DFT (PBEsol) gives ordered PbGe$_{0.5}$Si$_{3.5}$ (space group R3m) a DOS near E$_F$ (about ±0.2 eV) of 0.133 states/eV per atom. vdW-DF-cx predicts that LaPdSi (space group P-6m2) (+2.4% uniaxial strain along [1-100]) (remark: doubtful: it relaxed to a cell whose proportions differ from the given one's by over 8%) has a DOS near E$_F$ (about ±0.2 eV) of 0.679 states/eV per atom, a mean carrier speed at the Fermi energy of 3.805 10⁵ m/s, an energy relative to the unstrained structure of 2.306 meV atom⁻¹ and a uniaxial stress (+ tensile, − compressive) of 1.776 GPa.